Calculated properties

[transition-state theory on rev-vdW-DF2//r2SCAN+rVV10] clean (110) surface of tungsten, tetrakis(ethylmethylamido)hafnium adsorbed on a full inhibitor layer of butanal (bound by butanal → C4H7O* + ½ H2; 4.0 per nm²), supercell area 1.48 nm², p_gas = 10 Pa (remark: not checked against measurements; with estimated vibrations): log10 of the fractional coverage of physisorbed or chemisorbed intact molecules in equilibrium with the gas at 250 °C, not counting reactions = -11.9
[rev-vdW-DF2] cyclo[C(C(C)(CH2))CCHC(CH3)(O)CHCH] adsorbed on Ru(10-11): net QTAIM charge on the adsorbate = -1.86 e, adsorbate-induced work function change, one adsorbate per 1.59 nm² = -0.59 eV, ω_max of the adsorbate (harmonic) = 3022 1/cm
[DFT (LDA)] rutile-based superlattice of TiO₂ and ZrO₂ layered parallel to the (100) plane, cation planes per layer: 3/1, stress: 0, space group: P2, axes: ideal rutile (remark: the same calculation in PBEsol on the r2SCAN+rVV10 structure missed its lab check): a-axis high-frequency permittivity ε_∞ = 6.66, ε_∞ (E ∥ b) = 6.72, c-axis electronic dielectric constant = 7.54
[ωB97M-V//ωB97X-D3(BJ)] the gas-phase dissociation Si(NMe2)3(NEtMe) → Si(NMe2)2(NEtMe) + NMe2 (remark: not checked against measurements): BDE(0 K) = 4.34 eV
[LAK on r2SCAN geometries] melt-quenched amorphous InGaZnO₄ (quench rate 270 K/ps), H atom (of a hydroxyl; nearest O at 0.978 and 1.89 Å; its O has In at 2.15 Å (which has 5 O), In at 2.18 Å (6 O), In at 2.43 Å (7 O)) at interstitial H (charge +1; as a hydroxyl; nearest metals In at 2.6 Å, In at 2.7 Å, In at 2.8 Å, Ga at 2.8 Å and Zn at 2.9 Å) (remark: such values missed their lab check, which had only other elements; a learned potential made the glass; includes a lasting rearrangement of the glass): electric quadrupole coupling constant C_Q of the ²H nucleus = 0.255 MHz, quadrupolar asymmetry = 0.04
[r2SCAN+rVV10] AlMe2Cl adsorbed on α-quartz SiO2(0001) with 9.7 F per nm², coverage 0.70 per nm², reacted: split into AlCH3FCl (with F from the surface, on F) and CH3 (on Si), 1 Al-C bond opened (remark: not checked against measurements; counts from the monomer, though the vapour can be largely dimers; other products may be lower): adsorption energy with surface reaction, referenced to the gas-phase molecule (exothermic negative) = -1.32 eV
[r2SCAN-D4//ωB97X-D3(BJ)] reaction SiCl₃(NH₃)(g) → SiCl₃(g) + NH₃(g) (remark: not checked against measurements): BDE(0 K) = 0.35 eV
[DFT (PBEsol)] hafnium nitride (HfN) (Fm3̄m), Hf lattice sites left vacant at random, defect-to-lattice-site ratio 12.0:100, corresponding to 24% of the hafnium positions: mass per unit volume = 11.0 g cm⁻³, ΔV/V_0 vs. the defect-free crystal with equal site count (uncertainty ≥ 0.5 percentage points) = -0.1 %
[DFT (PBEsol)] substitutional N on the O site in a Mo(110)/monoclinic HfO₂(010)/Mo(110) stack with 5.6 excess O atoms per nm², distance to the outermost electrode plane 1.7 Å, interface 1, neighbours: 2 Hf, 1 Mo, sheet density 9.4×10¹³ cm⁻² (remark: one site in one model): Bader charge transfer from defect to electrode, in electrons gained by the electrode = -0.26, Bader partial charge of N = -1.43 e
[DFT (r2SCAN)] Al₃Zr₃C₅ (P6₃/mmc), relaxed using the r2SCAN functional: ballistic conductance per unit area across the (0001) plane = 0.0355 ×10¹⁵ S/m², ballistic conductance per unit area across the (101̄0) plane = 0.284 ×10¹⁵ S/m², ballistic conductance per unit area across the (112̄0) plane = 0.286 ×10¹⁵ S/m², ballistic conductance per unit area across the (101̄1) plane = 0.283 ×10¹⁵ S/m²
[a collision-limit estimate on r2SCAN-D4//PBE0-D3(BJ)] the gas-phase reaction MgH2 → MgH + H (remark: not checked against measurements): upper limit of log10 k∞ (k∞ in s⁻¹) at 200 °C = -14.5, upper limit of log10 k∞ (k∞ in s⁻¹) at 300 °C = -9.1, upper limit of log10 k∞ (k∞ in s⁻¹) at 400 °C = -5.3
[RPBE//rev-vdW-DF2] SiBr₂Cl₂ on Si-terminated h-MoSi₂(101̄1) (remark: the same calculation in rev-vdW-DF2 missed its lab check): surface binding energy of the adsorbate, E_b (negative if bound) = 0.26 eV, formation energy referenced to gas-phase HCl, SiH₄, HBr and H₂ = -2.43 eV
[optB88-vdW//rev-vdW-DF2] reaction H2* → 2 H* on Al-terminated θ-CuAl2(001) precovered with 2.7 (Cp) per nm², simulation cell of 1.83 nm² in the surface plane (remark: the same calculation in rev-vdW-DF2 missed its lab check on clean surfaces' barriers): E_a from the adsorbed reactant = 1.10 eV, reverse activation barrier from the separately adsorbed products = 1.06 eV, saddle-point energy with respect to the gaseous reactant = 0.99 eV
[PW6B95-D3(BJ)//ωB97X-D3(BJ)] gas-phase reaction Al(CH3CH(CH3)O)(CH3)2 + Si(O)(OSiH3)3 → Al(CH3CH(CH2)O)(CH3)2 + Si(OH)(OSiH3)3, second reactant: a molecular model of a non-bridging oxygen, which is an Si-O radical; surface modeled: silica (remark: not checked against measurements; the pair has a much lower bound form, so the molecule may stay on the site instead): ΔH_rxn at 298 K = -75.0 kJ mol⁻¹
[r2SCAN with HSE06 band edges] zirconia (ZrO₂) (P4₂/nmc), substitutional Pd on the Zr site (remark: less sure for a partly filled d or f shell; an unsure finite-size correction; the host's gap may be too narrow): ε(6+/3+) − E_v = 0.72 eV, E_c − ε(6+/3+) = 4.99 eV
[hybrid DFT (HSE06)] YNi4Si (Cmmm), r2SCAN structure, axes c < a < b: ballistic conductance per unit area across the (111) plane = 0.619 ×10¹⁵ S/m²
[r2SCAN+rVV10] amorphous SiCN:H with a hydrogen content of 39 at.% (simulation cell Si₃₆N₂₂C₂₈H₅₄), reaction Si-CH3 + HBr → Si-Br + CH4 of one molecule with one Si-CH3 bond, product state for one representative 1.86 Å Si–C bond, attacked Si initially coordinated by 2 N and 2 C, leaving C by 3 H and 1 Si at 110°, 110° and 113° to that bond (remark: the glass is a bond-switching model): Bader charge on the attacked Si atom = 2.92 e, partial charge (Bader) on the molecule's Br = -0.73 e
[DFT (r2SCAN)] a-In-Zn-O (cation ratio In:Zn = 1:5), In atom (bonded to 5 O; 3.43 Å from the defect) at an O vacancy (charge +2; the missing O was bonded to 4 Zn; nearest metals Zn at 1.9 Å, Zn at 2.0 Å, Zn at 2.1 Å, Zn at 2.5 Å and Zn at 2.9 Å) (remark: such values missed their lab check, which had only other elements; a learned potential made the glass): quadrupole coupling constant C_Q of ¹¹⁵In = 192 MHz, quadrupolar asymmetry = 0.53
[harmonic transition-state theory on optB88-vdW//rev-vdW-DF2] surface reaction Al(C₂H₅)Br₂* → Al(C₂H₅)Br* + Br* on the Al-terminated γ-TiAl(110) surface (remark: the same calculation in rev-vdW-DF2 missed its lab check on barriers): log10 of the forward rate constant in s⁻¹ at 200 °C = 11.5, log10 of the forward rate constant in s⁻¹ at 300 °C = 11.7, log10 of the forward rate constant in s⁻¹ at 400 °C = 11.8, log10(k_rev/s⁻¹) at 300 °C, per site at unit coverages = 12.0, log10 of the reactive sticking probability at 300 °C = 0.0
[DFT (r2SCAN)] a-Ga-Zn-O (cation ratio Ga:Zn = 5:1), O atom (bonded to 3 Ga; 3.97 Å from the defect) at interstitial H (charge -1; as H on metal; nearest metals Ga at 1.6 Å, Ga at 2.1 Å, Ga at 3.0 Å, Ga at 3.1 Å and Zn at 3.3 Å) (remark: not checked against measurements; a learned potential made the glass; usually not the lowest form at this charge; includes a lasting rearrangement of the glass; without the cell's charged background, about 0.2 eV higher per unit of positive charge; with the core hole its sign may differ): initial-state ΔBE(O 1s) vs. the O mean in the defect-free film = -0.14 eV, initial-state chemical shift of the O 1s XPS binding energy from the same atom's defect-free value = -0.28 eV
[r2SCAN+rVV10] amorphous HfO2 with 6.7 OH per nm², reaction O-H* + MoO2Cl2 → O-MoO2Cl* + HCl at a full inhibitor layer of butanethiol (bound by BuSH + OH* → C4H9S* + H2O; 3.3 per nm²), less one molecule per cell,, 1.19 nm² cell (remark: one patch of a glass that a learned potential made): net Bader charge of the reacting O atom at the TS = -1.22 e, net Bader charge of the reacting H atom at the TS = 0.59 e, net Bader charge of the reacting Mo atom at the TS = 2.57 e, net Bader charge of the reacting Cl atom at the TS = -0.70 e
[r2SCAN + SOC] D1a Ni₄Mo, relaxed using the r2SCAN functional: Fermi velocity averaged over the Fermi surface = 2.32 ×10⁵ m/s
[r2SCAN with HSE06 band edges] wurtzite zinc oxide, substitutional N on the O site (remark: this method missed its lab check on levels): ZPL energy for hole capture by the -1 charge state = 1.57 eV, d_FC (hole capture, initial charge state -1) = 0.41 eV, average phonon energy ⟨ħω⟩ for hole trapping at a defect of charge -1 = 46 meV, lower-bound Huang-Rhys factor for capture of a hole by the defect with charge -1 = 9.0, classical barrier for nonradiative hole capture in charge state -1 = 0.81 eV, PL FWHM (300 K, hole capture, initial charge -1) = 0.38 eV
[HISS] H interstitial near where Al₂O₃ meets the (0001) face of Al₀.₂₅Ga₀.₇₅N, 5.0 Å into the amorphous Al2O3 from interface 1, the Ga face, (0001), of Al0.25Ga0.75N against Al2O3, bonded to 1 O at charge +1, bonded to 2 Al at charge -1, Fermi level at the VBM of Al0.25Ga0.75N, against H2 molecules (remark: one site in one model; the H stays a proton, with its electrons on the stack's own atoms; not checked against measurements): ΔE_f, charge state 0 = 2.26 eV